First-principles data

With DFT (PBEsol), we obtain for In2GaTe2Se in P3m1 (remark: without LO-TO splitting) a highest zone-center phonon frequency of 128 cm-1. With r2SCAN meta-GGA, we obtain for a (001) slab of NaSb in P2_1/c (slab thickness = 5.5 Å) an electron affinity of 2.22 eV. Calculations on a sheet of Fe2AsI in P4mm (3 layers) with rev-vdW-DF2 yield a net magnetic moment of 1.16 μB/atom. With HSE06@PBE, we obtain for AlGaPAs in Pmm2 a theoretical widest gap near the Fermi level of 1.876 eV and a theoretical gap between filled and empty levels of 1.876 eV. Calculations on a (001) slab of LaYO3 in C2/m (slab thickness = 11.4 Å) with HSE06 hybrid DFT yield an ionization energy of 5.83 eV. With PET-OMat-S (machine-learned potential), we obtain for a (001) slab of pyrite-type PdSe2 (slab thickness = 6.2 Å) a surface energy of 0.19 J/m2. Calculations on a neutral Ge-on-Si antisite defect (GeSi) (site 2 of 5) in ordered TiSi0.875Ge0.125 in P2/m (32-atom host supercell, chemical potentials taken from the elemental phases) with DFT (PBE) yield a formation energy of 0.20 eV. With HSEsol, we obtain for Ge-site In (InGe) in cubic Mg2Ge (site fraction 1/8) (remark: doubtful) a net spin moment of the cell of 0.250 μB and a largest spin moment on one atom of 0.046 μB. With DFT (PBE), we obtain for B2 RhAl in Pm-3m a lattice constant a of 3.002 Å. Experimentally, it has a = 2.98 Å (CsCl type). Calculations on Ta4As3P in C2 with r2SCAN meta-GGA yield a theoretical widest gap near the Fermi level of 0.244 eV. With HSE06 hybrid DFT, we obtain for InAlS3 in R3c a theoretical widest gap near the Fermi level of 2.406 eV and a theoretical gap between filled and empty levels of 2.406 eV. With HSE06 hybrid DFT, we obtain for a slab model of the (001) surface of RbBH4 (thickness ≈ 10 Å, indices referred to the ordered cell, F substituted for the outermost H) a theoretical smallest direct gap of 6.756 eV. With DFT-LDA, we obtain for Se-site As (AsSe) in Cu2GaAlSe4 in I-4 (site fraction 1/16) a lattice constant a of 5.487 Å, a lattice constant c of 11.01 Å, a mean distance from the doped site to its 4 nearest neighbours of 2.341 Å and a change in volume per atom of -0.001 %. With r2SCAN meta-GGA, we obtain for N-site O (ON) (next to 2 Nb and 4 Ta) in Ta2NbN3 in Amm2 (site fraction 1/15) a lattice constant a of 2.890 Å, a lattice constant b of 2.944 Å, a lattice constant c of 15.30 Å, a mean distance from the doped site to its 6 nearest neighbours of 2.257 Å and a change in volume per atom of 0.131 %. Calculations on a (110) slab of VPtNi in Pmmm (slab thickness = 4.3 Å) with DFT (PBEsol) yield a density of states within about 0.2 eV of the Fermi level of 0.787 states/eV per atom. With PBEsol+D3(BJ), we obtain for a 2D slab of BiSbTe3 in R3m (3 ML) a hole mass (harmonic mean over directions) of 0.559 m_e. With PET-MAD-S 1.6 (machine-learned potential), we obtain for the (11-20) surface of CdHgSeTe in P3m1 (6.8 Å film) a surface energy of 0.24 J/m2. With DFT (PBEsol), we obtain for Ti-site Hf (HfTi) in Heusler TiRu2Al (site fraction 1/8) (remark: doubtful) a density of states within about 0.4 eV of the Fermi level of 0.729 states/eV per atom. Calculations on the (111) surface of Na2O in Fm-3m (9.6 Å film) with HSE06@PBE yield a theoretical smallest direct gap of 2.993 eV. With DFT (PBEsol), we obtain for a (001) slab of Pt (slab thickness = 13.7 Å) a theoretical band gap of 0.00 eV. In the lab, bulk Pt (Fm-3m) shows a band gap of 0 eV (a metal, no gap). Calculations on PtPdSe2S2 in P2_1/c with HSE06@PBE yield a theoretical widest gap near the Fermi level of 0.979 eV and a theoretical gap between filled and empty levels of 0.979 eV. Calculations on a 2D slab of Sn3S2Te2Se2 with HSE06 hybrid DFT yield a theoretical band gap of 1.13 eV. With r2SCAN meta-GGA, we obtain for La2YScO6 in R3 a theoretical band gap of 4.95 eV. Calculations on a neutral monovacancy (VSi) in Si (32-atom host supercell, chemical potentials taken from the elemental phases) with DFT (PBE) yield a formation energy of 3.75 eV. Experiment gives Si (Fd-3m) a vacancy formation energy of 3.6 eV (EPR).